{"formula": "WC on 2.4 nm HfO2 and 0.7 nm SiO2, cap plane with 1 Sc, oxygen plane with 3 N", "xc": "drift-diffusion with the PBEsol/HSE06 barrier", "threshold voltage (Vt) [V]": 0.349}
{"formula": "TiN on 1.8 nm HfO2 and 0.5 nm SiO2, oxygen plane with 3 N, contact plane with 4 W", "xc": "drift-diffusion with the PBEsol barrier (HSE06 oxide band edges)", "threshold voltage (Vt) [V]": 0.215, "channel charge density [10¹²/cm²]": 9.01}
{"formula": "TiC on 2.1 nm HfO2 and 0.5 nm SiO2, cap plane with 2 Al, oxygen plane with 3 vacant, contact plane with 4 vacant, second plane with 3 N and 1 O", "xc": "PBE", "threshold voltage (Vt) [V]": 1.05, "log10 gate leakage [A/cm²]": -12.4, "channel charge density [10¹²/cm²]": 1.32e-06, "Φm,eff [eV]": 5.25, "work of separation [J/m²]": 7.47}
{"formula": "HfN/HfO2 (1.8 nm)/SiO2 (0.5 nm) with 1 C and 2 N in the oxygen plane", "xc": "PBE", "threshold voltage (Vt) [V]": -0.0237, "log10 gate leakage [A/cm²]": -1.35, "channel charge density [10¹²/cm²]": 13.9, "Φm,eff [eV]": 4.17, "work of separation [J/m²]": 7.98}